DFT results

When ZnGaInO$_x$ glass (Zn:Ga:In = 69:25:6) is calculated with r2SCAN meta-GGA (remark: a learned potential made the glass), the static relative permittivity is 12.0. When amorphous Ge25As9Se66 is calculated with HSE06 hybrid DFT (remark: a learned potential made the glass), the calculated E$_g$ excluding tail states is 2.31 eV. We ran r2SCAN+rVV10 on Si$_{0.53}$B$_{0.32}$P$_{0.15}$O$_{1.92}$ glass (remark: a learned potential made the glass) and found that its mass per unit volume is 2.177 g cm⁻³, its Young modulus is 54.4 GPa, its mean cation coordination number is 3.74, its avg. bond length is 1.539 Å and its E$_{form}$ is -2.72 eV atom⁻¹. We ran r2SCAN with HSE06's shift on Al$_{0.43}$B$_{0.29}$Si$_{0.28}$O$_{1.64}$ glass (remark: a learned potential made the glass) and found that its calculated Tauc optical gap is 6.69 eV and its n(633 nm) is 1.536. When Se$_{0.54}$Sb$_{0.25}$Ge$_{0.21}$ glass is calculated with r2SCAN meta-GGA (remark: a learned potential made the glass), the static relative permittivity is 20.9. When amorphous Ni50Si38Nb12 is calculated with r2SCAN meta-GGA (remark: a learned potential made the glass), the mass per unit volume is 6.997 g cm⁻³, the mean number of nearest neighbours is 11.8, the avg. bond length is 2.568 Å and the E$_{form}$ is -0.419 eV atom⁻¹. We ran r2SCAN with HSE06's shift on Se$_{0.57}$Sb$_{0.3}$Ge$_{0.13}$ glass (remark: a learned potential made the glass; this method failed a lab check: Tauc gap, between like materials) and found that its calculated Tauc optical gap is 1.26 eV. When amorphous Sb21Ge15Se35Te29 is calculated with r2SCAN with HSE06's shift (remark: a learned potential made the glass), the n(1550 nm) is 3.428.